DFT results

r²SCAN predicts that Co<sub>2</sub>Si<sub>3</sub> (space group P-3m1) has an average Bader charge of Co of -0.83 e and an average Bader charge of Si of 0.55 e. r²SCAN gives Bi<sub>2</sub>PdO<sub>5</sub> (space group Pnma) an average Bader charge of Bi of 1.91 e, an average Bader charge of Pd of 1.53 e and an average Bader charge of O of -1.07 e. r²SCAN gives Y6ZnSe3S2 (space group C2/m) an average Bader charge of Y of 1.71 e, an average Bader charge of Zn of -2.22 e, an average Bader charge of Se of -1.56 e and an average Bader charge of S of -1.67 e. r2SCAN+rVV10 gives Rb2PtI5 (space group Cmmm) an average Bader charge of Rb of 0.85 e, an average Bader charge of Pt of 0.07 e and an average Bader charge of I of -0.35 e.